Within r2SCAN with HSE06's shift, a-Te-S-Ge (37 at.% S and 19 at.% Ge, balance Te) (remark: a learned potential made the glass; this method failed a lab check: Tauc gap, between like materials) is found to have a computed Tauc gap of 0.885 eV. a-Zr-Ta-Ba-O (cation ratio Zr:Ta:Ba = 77:16:7) was studied in r2SCAN with HSE06's shift (remark: a learned potential made the glass), where its computed Tauc gap equals 5.03 eV and its n at 633 nm equals 2.134. a-Se-Ge-S-Te (21 at.% Ge, 20 at.% S and 12 at.% Te, balance Se) was studied in r2SCAN with HSE06's shift (remark: a learned potential made the glass; this method failed a lab check: Tauc gap, between like materials), where its computed Tauc gap equals 1.59 eV. Within r2SCAN with HSE06's shift, amorphous Al68Lu32 oxide (remark: a learned potential made the glass) is found to have a computed Tauc gap of 5.51 eV and a n at 633 nm of 1.784.